## gaseous In(OH), name: hydroxoindium
binary-encounter-Bethe (BEB) theory on Hartree-Fock orbitals with an ωB97M-V threshold results
remark: this method missed its lab check
peak total electron-impact ionisation cross-section: 6.04 Å²

## wurtzite GaN in P63mc, Al on Ga's site next to interstitial Li, charge +1, atom: Li with 3 N at 1.95 to 1.97 Å and 6 Ga at 2.31 to 2.41 Å, part of the defect
r²SCAN ΔSCF results
remark: such values missed their lab check, which had only other elements
ΔE_B(Li 1s) relative to Li_Ga (q = -2): 3.97 eV
initial-state term of ΔE_B(Li 1s) (reference: Li on the Ga site, defect charge -2): 4.41 eV
final-state screening term in ΔE_B(Li 1s) relative to Li_Ga(q = -2): -0.44 eV

## fully OH-passivated Si(111) (one group on each first-layer atom), band of the bend of OH bonded to Hf and Si (2 modes per cell) at the reacting site after the step O-H* + HfCl4 → O-HfCl3* + HCl, in-plane cell area of 1.2 nm²
PBEsol results
remark: not checked against measurements; an idealized termination; the product may have lower forms
IR band intensity per simulation cell (electric field along the surface normal): 170 km/mol

## an extra Pd atom in amorphous Ti38B25N37, relaxed from the largest voids, mean over sites
PBEsol on r²SCAN geometries results
remark: the same calculation in r2SCAN missed its lab check; a learned potential made the glass; other atoms move most in some hops; single hops understate the barrier to diffusion
energy barrier of the most facile single hop: 1.11 eV
E_sol at the saddle point of the easiest hop, referenced to bulk Pd: 1.58 eV

## rupture of the Si–N linkage upon OH⁻ attack on Si(OH)₃–NHSiH₃ (a molecular model of silicon nitride) in aqueous media, 1 extra explicit H2O, 1 M etchant, associative mechanism
r²SCAN-D4/SMD//B3LYP-D4 results
remark: this method missed its lab check; in ωB97M-V/SMD it lies below a neighboring minimum, so is no barrier from that side; with so few waters the separated reactants lie too high, so the etchant seems too reactive
relative Gibbs energy of TS3 (Si-N scission and H transfer, 25 °C, separated reactants = 0): 8.5 kJ/mol

## CdF2(111), reaction Cd* + 2 F* + 2 HNMe2(g) → Cd vacancy + Cd(NMe2)2(g) + 2 HF(g) at a top Cd atom (originally bonded to 7 F), 1.50 nm² cell
HSE06-D3(BJ)//r²SCAN+rVV10 results
remark: r2SCAN+rVV10 missed its lab check on which materials etch
energy of the overall reaction per atom removed: 5.44 eV

## HfZrO4 in Pc, Y on Zr's site next to interstitial H, polar orthorhombic phase, Hf and Zr in alternate (001) planes, charge -2
r2SCAN results
remark: such values missed their lab check
initial-state O 1s core-level shift ΔE_B with respect to the perfect crystal for the atom at 5.0 Å from the defect centre: -0.40 eV

## α-quartz GeO₂ in P3₁21, no. 152, defect pair of N replacing O and H in an interstitial position (N(O)–Hᵢ), most favourable atomic arrangement for each defect charge
r2SCAN results
remark: not checked against measurements
lowest principal value of the force dipole tensor at defect charge q = 0 (positive when it dilates the crystal): -0.4 eV
intermediate eigenvalue of the elastic dipole tensor in charge state 0 (positive for lattice expansion): 0.7 eV
highest principal component of the elastic dipole tensor, P_max (charge state 0, positive for expansion of the host): 2.9 eV